Simulation summary

Crystal & Symmetry & System & experiment & Theory & Remark & Result \\
\hline
Hf3Cr2N5 & I4/mmm & (110) surface, 8.8 Å film & - & r2SCAN+rVV10 & - & work function 2.64 eV \\
MgZn₄S₄Se & Imm2 & lithium on the magnesium site (LiMg), 1 in 5 & - & SevenNet-l3i5 (machine-learned potential) & - & substitutional energy 0.90 eV \\
CuAl2O4 & I41/amd & Se substituting for Cu, 1 in 4 & - & SCAN+rVV10 & - & electronic density of states near the Fermi level (within about 0.4 eV) 0.257 states/eV per atom; spin polarization around the Fermi energy -78.37 %; cell spin magnetic moment 1.003 Bohr magnetons; max. atomic spin moment m_s 0.314 Bohr magnetons \\
La₃AuAg₃ & Imm2 & (100) slab, 5.6 Å film & - & vdW-DF-cx & - & work function 2.59 eV \\
Mg2AuSn & P4/mmm & Ag substituting for Au, 1 in 8 & - & HSE06 & - & electronic density of states near the Fermi level (within about 0.4 eV) 0.293 states/eV per atom \\
nickel monoaluminide (NiAl) & I4₁/amd & gallium on the aluminum site (GaAl), 1 in 18 & - & r2SCAN & - & cell parameter a 3.469 Å; lattice constant c 7.898 Å; ⟨d⟩ from the doped site to its 12 NNs 2.574 Å; ΔV/V (per-atom volumes) 0.039 % \\
SnGe₁₄Si & P3m1 & neutral germanium vacancy (VGe) (site 3 of 14), 64-atom cell, from the pure elements & - & optB88-vdW & doubtful: it includes the strain energy of another functional's geometry & defect formation enthalpy ΔH_f 1.15 eV \\
MgRuO₄ & P2/c & (001) slab, 12.6 Å film & - & PBEsol & - & work function 5.68 eV \\
Ta₄Co₅ & I4/mmm & (100) slab, 4.0 Å film & - & EAM (force field) & - & surface energy 2.31 J m⁻² \\
LaAg4Al2 & I4/mmm & (100) surface, 10.4 Å film & - & r2SCAN & - & work function 3.83 eV \\
TaFeRhZn & F-43m & - & - & PBEsol & - & K_0 240 GPa \\
CuCdHgAlSe4 & I-4 & - & - & r2SCAN & - & ρ 5.942 g/cm3; ⟨d_NN⟩ 2.474 Å; cell parameter a 5.899 Å; lattice constant c 11.56 Å; avg. distance from Hg to its 4 NNs 2.697 Å; avg. distance from Cd to its 4 NNs 2.656 Å \\
Rh₄CoAl₅ & P4/mmm & (101) slab, 11.6 Å film & - & PBEsol & - & surface energy 2.89 J m⁻² \\
potassium fluoride (KF) & Pm-3m & (110) slab, 9.0 Å film & KF (Fm-3m): ionisation energy = 10.44 eV (photoelectric threshold) & LDA & - & ionization energy 5.80 eV \\
AgInHfS₃ & Cmcm & (110) slab, 3.5 Å film & - & HSE06 & - & theoretical VBM–CBM gap 0.70 eV \\
CsHgBrI2 & P21/m & - & - & MACE-MPA-0 (machine-learned potential) & - & volume per atom 51.3 Å^3/atom \\
Tl₂ZrBr₆ & R-3 & indium on the thallium site (InTl), 1 in 8 & - & r2SCAN+rVV10 & - & cell parameter a 7.433 Å; lattice constant c 17.96 Å; ⟨d⟩ from the doped site to its 9 NNs 3.599 Å; ΔV/V (per-atom volumes) 0.299 % \\
BaMgAu₂Ga & I-4m2 & neutral gold vacancy (VAu), 25-atom cell, from the pure elements & - & PET-OMAD-S (machine-learned potential) & - & defect formation enthalpy ΔH_f 1.43 eV \\
HfPtPd2Te8 & P3m1 & neutral Pd-on-Te antisite (site 2 of 8), 36-atom cell & - & PBEsol & - & electronic density of states near the Fermi level (within about 0.4 eV) 0.402 states/eV per atom \\
MgZr₂Sn & I4/mmm & (100) slab, 8.6 Å film & - & MS1 & doubtful: it includes the strain energy of another functional's geometry & surface energy 1.38 J m⁻² \\
Cu₂ZnAl₂ & Pmmn & (100) slab, 4.1 Å film & - & r2SCAN+rVV10 & - & work function 4.51 eV \\
hafnium dioxide (HfO₂) & Pmn2₁ & (100) slab, 8.5 Å film & - & MS1 & doubtful: it includes the strain energy of another functional's geometry & surface energy 1.81 J m⁻² \\
Mo₃B₂ & P4/mbm & chromium on the molybdenum site (CrMo) (12-fold site), 1 in 18 & - & HSE06 & - & electronic density of states near the Fermi level (within about 0.4 eV) 0.402 states/eV per atom \\
SrCaCu₂P₂ & P-3m1 & (11-20) slab, 4.0 Å film & - & HSE06 & doubtful: it includes the strain energy of another functional's geometry & surface energy 0.96 J m⁻² \\
W₂TiMoTe₈ & Pmm2 & neutral interstitial tellurium (Teᵢ), 24-atom cell, from the pure elements & - & r2SCAN+rVV10 & doubtful: a reported test of magnetic order or of stability may not show what is said of it & defect formation enthalpy ΔH_f 2.67 eV \\
Sc₅Ag₄Zn & P4/mmm & - & - & r2SCAN+D3(BJ) & - & theoretical VBM–CBM gap 0.00 eV \\
Zr₂N & I4₁/amd & (110) slab, 7.9 Å film & - & r2SCAN & - & electronic density of states near the Fermi level (within about 0.2 eV) 0.734 states/eV per atom \\
AgCu₉ & Cmmm & neutral copper vacancy (VCu) (site 3 of 5), 50-atom cell, Cu-rich & - & r2SCAN+SOC & doubtful: it includes the strain energy of another functional's geometry & defect formation enthalpy ΔH_f 1.01 eV \\
TiHfTaSe₆ & P3m1 & neutral selenium vacancy (VSe) (site 4 of 6), 36-atom cell, from the pure elements & - & MACE-MPA-0 (machine-learned potential) & doubtful: it includes the strain energy of another functional's geometry & defect formation enthalpy ΔH_f 2.12 eV \\
LiZr2N3 & P-3m1 & - & - & LDA & doubtful & effective mass of electrons 0.71 m₀ \\
Ti₄IrRh & P4/mmm & (101) slab, 5.8 Å film & - & optB88-vdW & doubtful: it includes the strain energy of another functional's geometry & surface energy 2.65 J m⁻² \\
La₂Pd₄InAl₃ & C222 & zinc on the aluminum site (ZnAl) (5-fold site), 1 in 9 & - & PBEsol & - & electronic density of states near the Fermi level (within about 0.4 eV) 0.664 states/eV per atom \\